According to N12-SX, rhombohedral Cu$_3$LiNa$_2$Ge$_6$ [R32, rhombohedral] has a calculated band gap E$_g$ of 0.0 eV.
At the HSE12 level, orthorhombic ZnPd$_2$Ca$_2$ [Immm, orthorhombic] (applied [010]–[100] shear of +3.6%) shows a calculated band gap E$_g$ of 0.0 eV.
At the HSE06 level, LaNd2SnO [P4/mmm] (+1% isotropic strain within the (001) plane) shows a calculated band gap E$_g$ of 0.0 eV.
According to GLLB-SC, trigonal GaAlN$_2$ [P3m1, trigonal] has a calculated band gap E$_g$ of 4.0 eV.